| Crystal | Space group | Functional | Remark | ω$_{max}$(Γ) [1/cm] |
|---|---|---|---|---|
| tetragonal MgBaAsH | P4/nmm | PET-OMat-S (machine-learned potential) | without LO-TO splitting | 803 |
| orthorhombic In$_3$Mg$_2$Ca$_3$ | Immm | PBEsol | without LO-TO splitting | 232 |